Simulation summary

Ge4Si11C [Cm]; mBEEF; DOS within ~0.4 eV of EF: 0.041 states/eV per atom